InGaZnO4 (amorphous, quench rate = 3 K/ps), In atom (bonded to 5 O and 1 H; to 6 O without the defect; 1.89 Å from the defect) at an O vacancy holding one H (charge +1; as H on metal; the missing O was bonded to 2 In, 1 Ga and 1 Zn; nearest metals In at 2.1 Å, Zn at 2.2 Å, Ga at 2.2 Å, In at 2.8 Å and Ga at 3.3 Å)
functional: LAK on r2SCAN geometries
remark: such values missed their lab check, which had only other elements; a learned potential made the glass; includes a lasting rearrangement of the glass
quadrupole coupling constant C_Q of ¹¹⁵In: 114 MHz